Computed values

Ta4Pd3S16 [C2/m]; r²SCAN+rVV10; atomic volume: 19.5 A^3/atom